DFT results

hybrid DFT (HSE06) predicts that NaLiZnGeSe$_4$ in Pc has a heat of formation of -0.85 eV per atom.